DFT results

At the r2SCAN+rVV10 level, polar orthorhombic (Pca21) Hf0.5Zr0.5O2 with Mg on 3.12% of the cation sites and compensating vacancies on 1.56% of the O sites (film constrained in plane to the (111) net of the polar phase, biaxially strained by -1%, own lowest-energy orientation, alloy modeled by one Zr16Hf15MgO63 SQS) shows an effective CN of Mg of 5.5, a mean bond length around Mg of 2.094 angstrom, an effective CN of Hf of 6.7, a mean bond length around Hf of 2.122 angstrom, an effective CN of Zr of 6.7 and a mean bond length around Zr of 2.137 angstrom.